First-principles data

Within ωB97M-V/SMD//B3LYP-D4 with no outer waters, [AsO₂(C₃H₂O₄)(OH)]2- in aqueous media (tetrahedral, singlet, ligand bound by 1 carboxyl O; ligand, in any protonation state: malonate) is found to have a Wiberg bond order from As to the ligand's carboxyl O of 0.54, a lowest Wiberg bond order from As to oxo of 1.13, a highest Wiberg bond order from As to oxo of 1.14 and a Wiberg bond order from As to hydroxide of 0.77.